Computed values

Compound & System & Theory & Result \\
\hline
the intermediate in the aqueous oxidation of the Ge-Sn bond of Ge(OH)3-SnH3 (a cluster model of GeSn) by H2O2 & 3 further explicit waters, etchant at 1 mol/L, multistep oxidation; at this point: adduct & ωB97M-V/SMD//B3LYP-D4 & Wiberg bond order (WBO) of the germanium–tin bond to the leaving group 0.86; IAO-derived charge of the germanium center 1.21 e; leaving-tin IAO charge 0.60 e \\
GeSn model cluster GeH3-SnH3 at the first transition state of its germanium–tin bond cleavage by HF in aqueous medium & 3 further explicit waters, etchant at 1 mol/L, direct path with no adduct; at this point: Ge-F forms, Ge-Sn breaks and 2 H transfers & ωB97M-V/SMD//B3LYP-D4 & Wiberg bond order (WBO) of the germanium–tin bond to the leaving group 0.06; IAO-derived charge of the germanium center 0.86 e; leaving-tin IAO charge -0.21 e; Wiberg bond index (WBI) for the incipient Ge–F bond 0.55 \\